Calculated properties

According to HSE06 hybrid DFT, NiMgGe [P4/nmm] has a calculated Eg of 0.00 eV.
According to HSE06 hybrid DFT, Ba3Zr2PbO9 [P-3m1] (-0.75% biaxial strain in the (0001) plane) has a calculated Eg of 4.52 eV.